Within DFT-PBE, NbSeCl [R3m, no. 160] is found to have a net spin moment of 0.00 μB/atom.
Pb2BaCl6 [P-31m, no. 162] was studied in HSEsol, where its theoretical VBM–CBM gap equals 4.43 eV.
Ag4Mg5Gd [C2/m, no. 12] was studied in DFT (r2SCAN) (remark: the magnetic order is undecided), where its highest magnetic moment on any atom equals 7.33 Bohr magnetons, its μ0M equals 0.00 T, its absolute value of the spin polarization at EF equals 0.0 % and its magnetic energy difference ΔE = E_other − EFM (lowest-energy other order) equals -1 meV per magnetic atom.
Within DFT (r2SCAN), BaYbMg4P4 [P-3m1] is found to have an elastic shear modulus of 44 GPa and a Young's modulus of 106 GPa.